* Al2B3N3P2 (space group R3m): HSE06 density of states within about 0.2 eV of the Fermi energy 0.086 states/eV per atom
* LaPdNiZn intermetallic (space group R3m): r2SCAN density of states within about 0.2 eV of the Fermi energy 0.466 states/eV per atom, mean Fermi velocity ⟨v_F⟩ 4.593 10⁵ m/s